First-principles data

With r2SCAN meta-GGA, we obtain for the (111) surface of Mn3InC (Pm-3m) (ending in C over Mn3In) an E_vac − E_F of 4.8 eV.